DFT results

## Pd-Cu-Ag compound Pd$_4$Cu$_2$Ag$_3$ (space group C2/m)
DFT-r2SCAN results
imaginary part of the interband dielectric function at 3 eV: 9.8
imaginary part of the interband dielectric function at 5 eV: 4.8

## yttrium gold germanide Y$_3$Au$_2$Ge$_4$ (space group C2/m)
DFT-r2SCAN results
imaginary part of the interband dielectric function at 3 eV: 14
imaginary part of the interband dielectric function at 5 eV: 9.0

## Ba3Ir4In4 (space group I-43m)
DFT-r2SCAN results
imaginary part of the interband dielectric function at 3 eV: 9.9
imaginary part of the interband dielectric function at 5 eV: 5.5

## PbSn2Po3 (space group Immm)
r2SCAN+rVV10 results
imaginary part of the interband dielectric function at 3 eV: 7.8
imaginary part of the interband dielectric function at 5 eV: 1.1

## La-Rh-Au compound La$_2$RhAu (space group Amm2)
DFT-r2SCAN results
imaginary part of the interband dielectric function at 0.5 eV: 74
imaginary part of the interband dielectric function at 0.75 eV: 39
imaginary part of the interband dielectric function at 1 eV: 27
imaginary part of the interband dielectric function at 1.25 eV: 20
imaginary part of the interband dielectric function at 1.5 eV: 20
imaginary part of the interband dielectric function at 2 eV: 17

## cerium titanium germanide CeTiGe (space group I4/mmm)
DFT-r2SCAN results
imaginary part of the interband dielectric function at 0.5 eV: 35
imaginary part of the interband dielectric function at 0.75 eV: 26
imaginary part of the interband dielectric function at 1 eV: 24
imaginary part of the interband dielectric function at 1.25 eV: 21
imaginary part of the interband dielectric function at 1.5 eV: 20
imaginary part of the interband dielectric function at 2 eV: 18

## Sc-Mg-Ni compound Sc$_6$MgNi$_2$ (space group Immm)
DFT-r2SCAN results
imaginary part of the interband dielectric function at 0.5 eV: 55
imaginary part of the interband dielectric function at 0.75 eV: 52
imaginary part of the interband dielectric function at 1 eV: 42
imaginary part of the interband dielectric function at 1.25 eV: 31
imaginary part of the interband dielectric function at 1.5 eV: 25
imaginary part of the interband dielectric function at 2 eV: 16

## La-Pd-Pt-Ga compound LaPdPtGa (space group P$\bar{3}$m1)
DFT-r2SCAN results
imaginary part of the interband dielectric function at 0.5 eV: 95
imaginary part of the interband dielectric function at 0.75 eV: 49
imaginary part of the interband dielectric function at 1 eV: 25
imaginary part of the interband dielectric function at 1.25 eV: 15
imaginary part of the interband dielectric function at 1.5 eV: 10
imaginary part of the interband dielectric function at 2 eV: 9.5